Calculated properties

compound & space group & theory & net magnetic moment μ [μB/atom] \\
\hline
ZrGe2O6 & Pbcn, #60 & r2SCAN+rVV10 & 0.0 \\
NiPdTe & P2_1/m, #11 & r2SCAN & 0.0 \\